rhombohedral In$_{3}$Se$_{4}$ (space group R$\bar{3}$m), under 2 GPa
functional: r2SCAN meta-GGA
density of states within about 0.2 eV of the Fermi level: 0.151 states/eV per atom